Q: What does r2SCAN+rVV10//rev-vdW-DF2 give for the reaction CHCCCHCCHO* + O* → CHCCCHCCO* + OH* on Ir(100) (remark: not checked against measurements)?
A: The reaction energy (each species adsorbed separately) is -0.01 eV.

Task: estimate the r2SCAN+rVV10//rev-vdW-DF2 result for the reaction CNH* → NH* + C* on Al-terminated D023-ZrAl3(110) (remark: not checked against measurements).
Answer: reaction energy (each species adsorbed separately) -1.21 eV